- NbAg2 in Immm, on the lattice of NbPd2: MS-PBEl density of states within about 0.2 eV of the Fermi level 0.548 states/eV per atom, mean Fermi velocity 4.176 10⁵ m/s
- CoIrAgCu in #25: PBEsol+SOC density of states within about 0.2 eV of the Fermi level 1.147 states/eV per atom, largest spin moment on one atom 1.579 μB, largest orbital moment on one atom, in size 0.136 μB
- TaTiCo6 in #25: r²SCAN (remark: doubtful) density of states within about 0.2 eV of the Fermi level 0.768 states/eV per atom, spin polarisation near the Fermi level -46.55 %, shear modulus (Hill average) 81.96 GPa, Young's modulus (Hill average) 214.6 GPa, largest spin moment on one atom 1.613 μB, Poisson's ratio (Hill average) 0.309
- TiNbBi in #129: AM05 density of states within about 0.2 eV of the Fermi level 0.586 states/eV per atom